Simulation summary

r2SCAN with semicore states run on melt-quenched amorphous InGaZnO4 (quench rate 3 K/ps), O atom (bonded to 3 In and 1 Ga at 2.05 to 2.45 Å), defect-free, quenched sample 8 (remark: such values missed their lab check; a learned potential made the glass) finished: quadrupole coupling C_Q of ¹⁷O = 1.82 MHz